According to DFT (PBE), Ta3Te4 (C2/m) has a lattice constant a of 15.14 Å, a lattice constant b of 3.570 Å, a lattice constant c of 6.818 Å, a density of 10.39 g/cm³, a mean distance to the nearest neighbour of 2.789 Å and a β of the conventional cell of 114.0 °.